Simulation summary

| compound | symmetry | method | formation energy [eV/atom] |
|---|---|---|---|
| NiAl<sub>2</sub> | Cmmm, #65 | HSE06 | -0.36 |